Simulation summary

| Compound | Theory | Remark | Thermochemical threshold E<sub>th</sub>(0 K) [eV] |
|---|---|---|---|
| gas-phase dissociative electron attachment e⁻ + In(NHMe)3 → In(NHMe)2 + NHMe⁻ | r2SCAN-D4//ωB97X-D3(BJ) | not checked against measurements | 2.04 |
| dissociative (e,2e) reaction of gas-phase SbHF leading to neutral SbF and the H⁺ ion | B2GP-PLYP-D3(BJ)//ωB97X-D3(BJ) | not checked against measurements | 16.04 |